DFT results

When CH3C(CH3)NH* on the Si-terminated hexagonal MoSi2(10-11) surface is calculated with rev-vdW-DF2, the minimum bond length from adsorbed-species carbon to surface silicon is 1.96 angstrom, the minimum bond length from adsorbed-species nitrogen to surface silicon is 1.84 angstrom, the minimum bond length from adsorbed-species nitrogen to surface molybdenum is 2.29 angstrom, the length of the longest C-C bond within the adsorbed species is 1.53 angstrom and the C-N bond length of the adsorbed species is 1.52 angstrom.